First-principles data

crystal, symmetry, theory, remark, ΔE_mix vs. Imm2 Hf2NbTi2C5 and Imm2 Hf2NbTa2C5 [meV/atom]
Hf2NbTaTiC5, Imm2, SCAN, doubtful: it includes the strain energy of another functional's geometry, -20.25